Crystal & Symmetry & Theory & Result \\
\hline
LiPdGa2 & Fm-3m & DFT (PBEsol) & softest optical mode frequency at q = 0 (negative if unstable) 147.7 cm⁻¹ \\
BaAl₂RuO₆ & P2₁/m & DFT (PBEsol) & magnetization M 0.20 μB/atom \\